Calculated properties

Formula & Symmetry & Functional & Ratio of bulk modulus to shear modulus & Longitudinal sound velocity [km s⁻¹] & Transverse wave speed c$_{T}$ [km s⁻¹] & Average sound velocity [km s⁻¹] & Debye temperature (Θ$_{D}$) [K] & Lower limit of lattice thermal conductivity [W/m·K] \\
\hline
tetragonal VMnMg$_{14}$O$_{16}$ & P4/mmm & r²SCAN+U & 1.32 & 9.36 & 5.75 & 6.34 & 892 & 2.6 \\